{"compound": "C2HfTa3", "space_group": "P-3m1", "method": "r²SCAN", "hyperbolic bandwidth [eV]": 0.00, "C*": 4, "lightness L*": 74, "a* value": 3, "b* value": 2, "minimum plasma frequency over polarization directions [eV]": 3.04}
{"compound": "ZrMoN", "space_group": "P4/nmm", "method": "r²SCAN", "hyperbolic bandwidth [eV]": 0.00, "C*": 7, "lightness L*": 71, "a* value": 2, "b* value": -7, "minimum plasma frequency over polarization directions [eV]": 4.71}
{"compound": "trivanadium silicide (V3Si)", "space_group": "P42/n", "method": "r²SCAN", "hyperbolic bandwidth [eV]": 0.00, "C*": 2, "lightness L*": 80, "a* value": 1, "b* value": 2, "minimum plasma frequency over polarization directions [eV]": 1.21}
{"compound": "Pt2Sb3Tl", "space_group": "Pm", "method": "r²SCAN", "hyperbolic bandwidth [eV]": 0.00, "C*": 2, "lightness L*": 79.9, "a* value": -1, "b* value": 1, "minimum plasma frequency over polarization directions [eV]": 3.76}
{"compound": "C5Ca4Ni3", "space_group": "C2/m", "method": "r²SCAN", "hyperbolic bandwidth [eV]": 0.00, "C*": 4, "lightness L*": 65.7, "a* value": -1, "b* value": 4, "minimum plasma frequency over polarization directions [eV]": 0.98}
{"compound": "Y5GaSn2", "space_group": "I4/mcm", "method": "r²SCAN", "hyperbolic bandwidth [eV]": 0.00, "C*": 6, "lightness L*": 74.5, "a* value": 0.00, "b* value": 6, "minimum plasma frequency over polarization directions [eV]": 1.37}
{"compound": "CNb3Si", "space_group": "Cmcm", "method": "r²SCAN+rVV10", "hyperbolic bandwidth [eV]": 0.00, "C*": 3, "lightness L*": 78, "a* value": 0.00, "b* value": 3, "minimum plasma frequency over polarization directions [eV]": 2.86}
{"compound": "Mo9NiSi6", "space_group": "I-42m", "method": "r²SCAN+rVV10", "hyperbolic bandwidth [eV]": 0.00, "C*": 6, "lightness L*": 80, "a* value": 1, "b* value": 6, "minimum plasma frequency over polarization directions [eV]": 1.99}
{"compound": "Ga3PtSc4", "space_group": "Im-3m", "method": "r²SCAN", "hyperbolic bandwidth [eV]": 0.00, "C*": 4, "lightness L*": 74, "a* value": 3, "b* value": -3, "minimum plasma frequency over polarization directions [eV]": 3.23}
{"compound": "ErMnSi", "space_group": "Pnma", "method": "r²SCAN", "hyperbolic bandwidth [eV]": 0.00, "C*": 4, "lightness L*": 73, "a* value": -2, "b* value": -3, "minimum plasma frequency over polarization directions [eV]": 1.85}
{"compound": "NVZr", "space_group": "P4/nmm", "method": "r²SCAN", "hyperbolic bandwidth [eV]": 0.00, "C*": 1, "lightness L*": 71.8, "a* value": 1, "b* value": 0.0, "minimum plasma frequency over polarization directions [eV]": 4.80}
{"compound": "antiperovskite tetramanganese nitride", "method": "r²SCAN", "hyperbolic bandwidth [eV]": 0.00, "C*": 6, "lightness L*": 74.3, "a* value": -3, "b* value": 5, "minimum plasma frequency over polarization directions [eV]": 3.26}
{"compound": "HfRhSn", "space_group": "P-62c", "method": "r²SCAN", "hyperbolic bandwidth [eV]": 0.00, "C*": 2, "lightness L*": 76.7, "a* value": -2, "b* value": 1, "minimum plasma frequency over polarization directions [eV]": 1.06}
{"compound": "As3Cd2SbSn2", "space_group": "C2", "method": "r²SCAN+rVV10", "hyperbolic bandwidth [eV]": 0.00, "C*": 4, "lightness L*": 67.2, "a* value": 3, "b* value": 1, "fraction of incident solar radiation absorbed by a flat surface [%]": 61}
{"compound": "indium monoantimonide (InSb)", "method": "r²SCAN", "hyperbolic bandwidth [eV]": 0.00, "C*": 5, "lightness L*": 70.3, "a* value": 2, "b* value": 5, "fraction of incident solar radiation absorbed by a flat surface [%]": 59}
{"compound": "Hf6C", "space_group": "P-31m", "method": "r²SCAN", "hyperbolic bandwidth [eV]": 0.00, "C*": 2, "lightness L*": 78, "a* value": -2, "b* value": -0.4, "minimum plasma frequency over polarization directions [eV]": 2.18}